When S4Ta3 (C2/m, no. 12) is calculated with DFT-r2SCAN, the resistivity times mean free path along worst axis is 59.1 ×10⁻¹⁶ Ω m².

We ran r2SCAN+rVV10 on As2Ca2Ra (P-3m1, no. 164) and found that its hole mass (in the ab plane) is 1.6 m_e and its hole mass (along c) is 5.8 m_e.

When CuLaO8W2 (P-1, no. 2) is calculated with DFT-r2SCAN, the electron density of states mass is 6.1 m_e, the effective density of conduction states at 300 K is 3.8e+20 per cm³, the distance to the next conduction band is 0.24 eV, the hole mass is 4.7 m_e, the hole density of states mass is 7.1 m_e and the effective density of valence states at 300 K is 4.7e+20 per cm³.

We ran r2SCAN+rVV10 on C44H28 (P-1, no. 2) and found that its mean Bader charge (C) is -0.03 e and its mean Bader charge (H) is 0.05 e.